D022 VPd3 in I4/mmm
functional: r²SCAN
remark: not the ground state
computed bandgap energy: 0.00 eV